{"formula": "TiNb3C2N2", "sg": "R3m, rhombohedral", "case": "neutral H interstitial, 32-atom cell, from the pure elements", "xc": "r2SCAN", "formation enthalpy [eV]": 1.7}
{"formula": "PdNi7Ge2Si6", "sg": "Pm, monoclinic", "case": "neutral Ni-site vacancy (next to 2 Ni, 2 Pd and 6 Si), 32-atom cell, from the pure elements", "xc": "r2SCAN+rVV10", "formation enthalpy [eV]": 2.3}
{"formula": "Fr2TaSCl5", "sg": "I4mm", "case": "neutral Cl interstitial, 36-atom cell, from the pure elements", "xc": "r2SCAN", "remark": "doubtful", "formation enthalpy [eV]": 1.8}
{"formula": "MgZr3", "sg": "P4/mmm, tetragonal", "case": "neutral Zr-site vacancy (next to 4 Mg and 8 Zr), 36-atom cell, Mg-rich", "xc": "r2SCAN", "formation enthalpy [eV]": 2.1}
{"formula": "Zr3HfO8", "sg": "Pmm2", "case": "neutral Hf interstitial, 24-atom cell, from the pure elements", "xc": "MACE-MPA-0+D3(BJ) (machine-learned potential)", "formation enthalpy [eV]": 3.5}
{"formula": "PdAgF4", "sg": "P21/c, monoclinic", "case": "neutral antisite Pd on the Ag sublattice, 24-atom cell, from the pure elements", "xc": "PET-OMat-S (machine-learned potential)", "formation enthalpy [eV]": 0.7}
{"formula": "SrMgPd5P2", "sg": "P4/mmm, tetragonal", "case": "neutral antisite Mg on the P sublattice, 36-atom cell, from the pure elements", "xc": "PET-OMat-S (machine-learned potential)", "formation enthalpy [eV]": 1.2}
{"formula": "NaIO3", "sg": "Pnma, orthorhombic", "case": "neutral Na-site vacancy, 40-atom cell, from the pure elements", "xc": "r2SCAN", "formation enthalpy [eV]": 5.4}
{"formula": "CoGa5", "sg": "I4/mcm", "case": "neutral Ga vacancy (9-fold site), 24-atom cell, Co-rich", "xc": "PBEsol", "formation enthalpy [eV]": 0.4}
{"formula": "NbCuSe2", "sg": "P63mc", "case": "neutral Cu interstitial, 32-atom cell, from the pure elements", "xc": "MS1", "remark": "doubtful: it includes the strain energy of another functional's geometry", "formation enthalpy [eV]": 1.5}
{"formula": "HfSeTe", "sg": "P1, triclinic", "case": "neutral Se-site vacancy (site 1 of 5), 30-atom cell, from the pure elements", "xc": "HSE06+D3(BJ)", "remark": "doubtful: it includes the strain energy of another functional's geometry", "formation enthalpy [eV]": 4.6}
{"formula": "MgCdZnO3", "sg": "P63mc, hexagonal", "case": "neutral Zn interstitial, 48-atom cell, from the pure elements", "xc": "HSE06", "remark": "doubtful: it includes the strain energy of another functional's geometry", "formation enthalpy [eV]": 2.8}
{"formula": "ordered Mg0.375Cd0.625S", "sg": "R3m, rhombohedral", "case": "neutral antisite Mg on the Cd sublattice (site 2 of 5), 48-atom cell, from the pure elements", "xc": "PBEsol", "formation enthalpy [eV]": -1.6}
{"formula": "Ga2AlN3", "sg": "P31m", "case": "neutral Al interstitial, 36-atom cell, from the pure elements", "xc": "LDA", "remark": "doubtful: it includes the strain energy of another functional's geometry", "formation enthalpy [eV]": 7.8}
{"formula": "MgCdSTe", "sg": "Pmm2", "case": "neutral S-on-Te antisite, 32-atom cell, from the pure elements", "xc": "PET-OMat-S (machine-learned potential)", "formation enthalpy [eV]": -0.7}
{"formula": "Pb3TeO4I2", "sg": "C2", "case": "neutral Pb vacancy (site 3 of 3), 30-atom cell, from the pure elements", "xc": "PBEsol", "formation enthalpy [eV]": 3.9}